Simulation summary

Calculations on the (100) surface of CdZn4Se4Te (space group Imm2) (8.2 Å film) with LDA yield an ionization potential of 5.52 eV.

Calculations on an anti-PbCl2-type Cs2S(110) slab (13.5 Å thick) with HSE06 yield an ionization potential of 3.08 eV.